SiHCl3 on the bare copper (100) surface, adsorbed without dissociation, 0.99/nm² / r²SCAN+rVV10 (remark: at best metastable, as a reacted form is lower in r2SCAN+rVV10) / shortest adsorbate–surface H–Cu distance: 1.89 Å / largest change in silicon-hydrogen bond length on adsorption: 0.035 Å / largest change in silicon-chlorine bond length on adsorption: 0.009 Å